Computed values

Crystal  System  Method  Remark  +1/-1 trap level above the silicon valence band edge [eV]
H interstitial near the Si(001) interface with SiO<sub>2</sub>  depth 7.1 Å in Si (interface 1), bonded to 2 Si in charge state +1 and to 1 Si in charge state -1  HISS  one site in one model; its depth differs with its charge; the same calculation in HSE06 missed its lab check  1.07